First-principles data

| formula | symmetry | case | functional | remark | surface energy [J/m2] |
|---|---|---|---|---|---|
| YNiF5 | C2/c | (100) surface, 8.1 Å film | r2SCAN+rVV10 | not the ground state | 1.00 |
| Ag2Cu7 (110) | I4/mmm, tetragonal | 5.8 Å slab | r2SCAN+SOC | doubtful: it includes the strain energy of another functional's geometry | 1.44 |
| Ta4Rh (110) | I4/m, tetragonal | 5.0 Å slab | r2SCAN+D3(BJ)-ATM | - | 3.73 |
| NiCu3Al3 (11-20) | R3m, rhombohedral | 5.4 Å slab | DFT (LDA) | doubtful: it includes the strain energy of another functional's geometry | 1.64 |
| Fe4Ni5 | I4/mmm | (100) surface, 11.3 Å film | DFT-r2SCAN | - | 2.57 |
| NbInS2 | P-6m2 | (11-20) surface, 9.8 Å film | DFT-HSE06 | doubtful: it includes the strain energy of another functional's geometry | 1.08 |
| Zr2Ni2In (100) | Cmmm, orthorhombic | 7.8 Å slab | BEEF-vdW | doubtful: it includes the strain energy of another functional's geometry | 1.82 |
| Y3CuO6 (110) | P-1, triclinic | 11.5 Å slab | r2SCAN+D3(BJ) | doubtful: it includes the strain energy of another functional's geometry | 1.39 |
| CoNi2 (001) | C2/c, monoclinic | 12.0 Å slab | DFT-r2SCAN | - | 2.21 |
| TiAuZn2 (110) | F-43m, cubic | 4.4 Å slab | DFT-r2SCAN | - | 1.27 |
| PbSnSe2 (001) | P4/nmm, tetragonal | 12.1 Å slab | DFT-PBEsol | - | 0.22 |
| WGe2 (001) | Pnma, orthorhombic | 4.3 Å slab | DFT-r2SCAN | - | 1.83 |
| V5Au (100) | Cmmm, orthorhombic | 6.5 Å slab | mBEEF | doubtful: it includes the strain energy of another functional's geometry | 2.52 |
| NbW2Ge2Si4 (110) | I4mm, tetragonal | 4.6 Å slab | DFT-PBEsol | - | 2.15 |
| Y2SiSe (11-20) | R-3m, rhombohedral | 8.1 Å slab | DFT-HSE06 | doubtful: it includes the strain energy of another functional's geometry | 1.27 |
| SrMgAg5 | I-4m2 | (100) surface, 10.8 Å film | DFT-HSE06 | doubtful: it includes the strain energy of another functional's geometry | 0.81 |
| ε1-Cu3Ge | Pmmn | (100) surface, 10.4 Å film | DFT-PBEsol | - | 1.16 |
| SrYPt2P2 (11-20) | P-3m1, trigonal | 4.1 Å slab | r2SCAN+SOC | doubtful: it includes the strain energy of another functional's geometry | 1.27 |
| TaRhP (001) | Pnma, orthorhombic | 14.3 Å slab | r2SCAN+D3(BJ)-ATM | - | 2.50 |
| MnIr2Ni6 (001) | P-1, triclinic | 10.8 Å slab | DFT (LDA) | not the ground state; doubtful: it includes the strain energy of another functional's geometry | 3.21 |
| Pb2TaRuO6 (11-20) | R-3, rhombohedral | 11.3 Å slab | r2SCAN+rVV10 | doubtful: it includes the strain energy of another functional's geometry | 1.48 |
| Zr4VCN4 (110) | I4mm, tetragonal | 4.5 Å slab | r2SCAN+rVV10 | doubtful: it includes the strain energy of another functional's geometry | 1.82 |
| Pt3NiAl5 | P3m1 | (11-20) surface, 8.3 Å film | DFT-HSE06 | doubtful: it includes the strain energy of another functional's geometry | 1.37 |
| HgSn3SbP (010) | P21/m, monoclinic | 4.0 Å slab | DFT-PBEsol | - | 0.41 |
| Mg3WN3 (001) | Cmcm, orthorhombic | 11.1 Å slab | BLYP | doubtful: it includes the strain energy of another functional's geometry | 0.70 |
| La2Mn2CGe2 (010) | C2/m, monoclinic | 10.2 Å slab | SOGGA | doubtful: it includes the strain energy of another functional's geometry | 1.79 |
| LaAgAl4Ge2 (10-10) | R-3m, rhombohedral | 3.7 Å slab | DFT-HSE06 | doubtful: it includes the strain energy of another functional's geometry | 1.16 |
| SrAl2H2 | P-3m1 | (11-20) surface, 9.0 Å film | vdW-DF-C09 | doubtful: it includes the strain energy of another functional's geometry | 1.34 |
| PtAg2Cu3 (110) | Pmmm, orthorhombic | 8.8 Å slab | EAM (force field) | - | 1.36 |
| SrCoNi2 (11-20) | R-3m, rhombohedral | 8.0 Å slab | DFT (LDA) | - | 1.94 |
| SrMg2PtGe (100) | I4mm, tetragonal | 8.8 Å slab | r2SCAN+SOC | doubtful: it includes the strain energy of another functional's geometry | 1.05 |
| InSbTe2 (10-10) | R-3m, rhombohedral | 3.8 Å slab | WC | doubtful: it includes the strain energy of another functional's geometry | 0.46 |